Formula; Symmetry; Theory; Result
Al4SnS7; Pmn21, No. 31; r²SCAN + spin-orbit coupling; "valence-band spin splitting 0.00 meV; spin splitting ΔCB 0.00 meV; spin-splitting coefficient α for conduction electrons 0.15 eV Å"
Cs2BeBr4; Pnma, No. 62; r²SCAN + spin-orbit coupling; "valence-band spin splitting 0.00 meV; spin-splitting parameter α of the valence band 0.00 eV Å; spin splitting ΔCB 0.00 meV; spin-splitting coefficient α for conduction electrons 0.00 eV Å"
KIF; I4/mmm, No. 139; r²SCAN + spin-orbit coupling; "valence-band spin splitting 0.00 meV; spin-splitting parameter α of the valence band 0.00 eV Å; spin splitting ΔCB 0.00 meV; spin-splitting coefficient α for conduction electrons 0.00 eV Å"
dibismuth triselenide; C2/m, No. 12; r²SCAN + spin-orbit coupling; "valence-band spin splitting 0.00 meV; spin-splitting parameter α of the valence band 0.00 eV Å; spin splitting ΔCB 0.00 meV; spin-splitting coefficient α for conduction electrons 0.00 eV Å"